tetragonal SrPdAl3 (100) surface (space group I4mm), 13.0 Å film by optB86b-vdW (remark: doubtful) -> density of states within about 0.2 eV of the Fermi energy 0.516 states/eV per atom
rhombohedral ordered Ga0.6Al0.4P0.6Sb0.4 (space group R3m) by DFT-PBEsol -> density of states within about 0.2 eV of the Fermi energy 0.032 states/eV per atom
tetragonal PdZn8 (110) surface (space group I4/mmm), 11.5 Å film by DFT-PBEsol -> density of states within about 0.2 eV of the Fermi energy 0.309 states/eV per atom
TaRu2Ge, slab cut parallel to the (100) plane, about 8 Å thick (on the ordered crystal's own axes), with Cu for the outermost Ru by DFT-r2SCAN -> density of states within about 0.2 eV of the Fermi energy 0.561 states/eV per atom
CoNi2Cu (space group P4/mmm), (110) surface, 3.5 Å film by DFT-r2SCAN -> density of states within about 0.2 eV of the Fermi energy 1.016 states/eV per atom, spin polarization near the Fermi level -71.17 %, largest atomic spin magnetic moment 2.097 μ_B
Ru3Pt5 (space group P4/mmm), (110) surface, 9.6 Å film by DFT-r2SCAN (remark: doubtful) -> density of states within about 0.2 eV of the Fermi energy 1.321 states/eV per atom
monoclinic Si2CGe (010) surface (space group Cm), 5.0 Å film by DFT-PBEsol -> density of states within about 0.2 eV of the Fermi energy 0.283 states/eV per atom
monoclinic CaAg3Ga3 (010) surface (space group P2_1/m), 6.5 Å film by HSE12s -> density of states within about 0.2 eV of the Fermi energy 0.321 states/eV per atom
orthorhombic TaAlB (001) surface (space group Cmcm), 6.2 Å film by v2-sregTM -> density of states within about 0.2 eV of the Fermi energy 0.373 states/eV per atom
rhombohedral CaPdCuZn (11-20) surface (space group R3m), 4.3 Å film by vdW-DF-C09 -> density of states within about 0.2 eV of the Fermi energy 0.385 states/eV per atom
Co (space group Fm-3m), (111) surface, 18.0 Å film by DFT-PBEsol -> density of states within about 0.2 eV of the Fermi energy 1.077 states/eV per atom, spin polarization near the Fermi level -71.62 %, largest atomic spin magnetic moment 1.686 μ_B, mL (most magnetic element) 0.070 μ_B
PdNb2S6 (space group C2/m) by r²SCAN+D3(BJ) -> density of states within about 0.2 eV of the Fermi energy 0.135 states/eV per atom
monoclinic BaIn3Bi2 (110) surface (space group C2/m), 15.9 Å film by HISS -> density of states within about 0.2 eV of the Fermi energy 0.273 states/eV per atom
hexagonal ScAu5 (10-10) surface (space group P-62m), 17.3 Å film by SG4 -> density of states within about 0.2 eV of the Fermi energy 0.496 states/eV per atom
Ti4SiC2S (space group P-6m2), (11-20) surface, 6.2 Å film by HSEsol -> density of states within about 0.2 eV of the Fermi energy 0.407 states/eV per atom
NbRh5 (space group Cmmm), (100) surface, 3.8 Å film by DFT-PBEsol -> density of states within about 0.2 eV of the Fermi energy 1.831 states/eV per atom
monoclinic MnNi4Ge (100) surface (space group C2/m), 3.7 Å film by DFT-r2SCAN (remark: doubtful) -> density of states within about 0.2 eV of the Fermi energy 0.620 states/eV per atom
monoclinic MgIn2 (010) surface (space group Cm), 6.7 Å film by WC -> density of states within about 0.2 eV of the Fermi energy 0.388 states/eV per atom
tetragonal RhSn2 (101) surface (space group I4/mcm), 6.4 Å film by HISS -> density of states within about 0.2 eV of the Fermi energy 0.295 states/eV per atom
trigonal Sr6Pt2Pd (10-11) surface (space group P-31m), 14.1 Å film by DFT-HSE06 -> density of states within about 0.2 eV of the Fermi energy 0.445 states/eV per atom
Au5Cu4, slab cut parallel to the (001) plane, about 7 Å thick by SOGGA -> density of states within about 0.2 eV of the Fermi energy 0.260 states/eV per atom
RhGa3 (space group P42/mnm), (100) surface, 6.5 Å film by DFT-r2SCAN -> density of states within about 0.2 eV of the Fermi energy 0.462 states/eV per atom
hexagonal La6InSn2 (10-10) surface (space group P-62m), 15.0 Å film by DFT-PBEsol -> density of states within about 0.2 eV of the Fermi energy 1.540 states/eV per atom
trigonal Sc2Hf3N4 (space group P-3m1) by BEEF-vdW -> density of states within about 0.2 eV of the Fermi energy 0.332 states/eV per atom
MgAg3, slab cut parallel to the (0001) plane, about 7 Å thick, with Zn for the outermost Ag by HISS (remark: doubtful) -> density of states within about 0.2 eV of the Fermi energy 0.367 states/eV per atom
rhombohedral FeNi6 (10-11) surface (space group R-3), 4.1 Å film by r²SCAN+rVV10 -> density of states within about 0.2 eV of the Fermi energy 0.786 states/eV per atom, largest atomic spin magnetic moment 3.139 μ_B
Ru3Ga2Al, (010) film, about 13 Å thick ({110} on the underlying cubic axes), with Ge for the outermost Ga by vdW-DF3-opt1 -> density of states within about 0.2 eV of the Fermi energy 0.845 states/eV per atom
ZrAgAl, slab cut parallel to the (100) plane, about 11 Å thick, with Pd for the outermost Ag by DFT-HSE06 -> density of states within about 0.2 eV of the Fermi energy 0.527 states/eV per atom
monoclinic Nb2WMo8 (001) surface (space group C2/m), 6.8 Å film by DFT-PBEsol -> density of states within about 0.2 eV of the Fermi energy 1.127 states/eV per atom
monoclinic Ca2ZnGa6 (110) surface (space group C2/m), 5.0 Å film by DFT-r2SCAN (remark: doubtful) -> density of states within about 0.2 eV of the Fermi energy 0.360 states/eV per atom
hexagonal Sc3PtGa2Al3 (space group P-62m) by r²SCAN+D3(BJ)-ATM -> density of states within about 0.2 eV of the Fermi energy 0.246 states/eV per atom
TiV3 (space group Cmcm) by DFT-r2SCAN -> density of states within about 0.2 eV of the Fermi energy 1.542 states/eV per atom